Simulation summary

Compound	Case	Functional	Remark	Result
thermal ALD of Ni2Si on Ni-terminated δ-Ni2Si(100) (axes b < a < c) from Ni(iPr-amd)2, then SiH2I2	doses: 10 Pa for 2 s then 100 Pa for 10 s, with 5 s purges, iPr-amd: N,N'-diisopropylacetamidinate	a mean-field microkinetic model on optB88-vdW//rev-vdW-DF2 (worse than guessing on published processes)	this model missed its lab check; growth from the precursor alone may be false; the model has no sink for the precursor's carbon, so any that stays limits growth; some by-products' volatility is assumed; saturation is unsure, as dense layers rebuild the surface; unlimited, CVD-like growth from an endless supply of gas, off the film's composition, with solid C favoured; the amount may depend on the film's assumed reach	net Ni growth per cycle (200 °C) 76 atoms/nm²; net Si growth per cycle (200 °C) 150 atoms/nm²
NiSi thermal ALD with alternating Ni(CH2CHCH2)2 and SiH3Cl pulses, Ni(CH2CHCH2)2 first, on NiSi(111) with mixed Ni–Si termination	doses: 10 Pa for 2 s then 100 Pa for 10 s, with 5 s purges	a mean-field microkinetic model on optB88-vdW//rev-vdW-DF2 (worse than guessing on published processes)	this model missed its lab check; growth from the precursor alone may be false; the model has no sink for the precursor's carbon, so any that stays limits growth; unlimited, CVD-like growth from an endless supply of gas, off the film's composition, with solid C favoured; the precursor alone deposits more if its residues can form a compound	net Ni growth per cycle (400 °C) 4.9 atoms/nm²; net Si growth per cycle (400 °C) 0.18 atoms/nm²
thermal ALD of NiSi2 on Si-terminated NiSi2(111) from NiCp2, then SiH2I2	doses: 10 Pa for 2 s then 100 Pa for 10 s, with 5 s purges	a mean-field microkinetic model on r2SCAN+rVV10//rev-vdW-DF2 (worse than guessing on published processes)	this model missed its lab check; growth from the precursor alone may be false; the model has no sink for the precursor's carbon, so any that stays limits growth; some by-products' volatility is assumed; no growth of NiSi2, with solid SiC favoured; that may be false, as this functional puts deposition too far uphill	net Ni growth per cycle (200 °C) 0.00 atoms/nm²; net Si growth per cycle (200 °C) 0.00 atoms/nm²; net Ni growth per cycle (300 °C) 0.030 atoms/nm²; net Si growth per cycle (300 °C) 0.031 atoms/nm²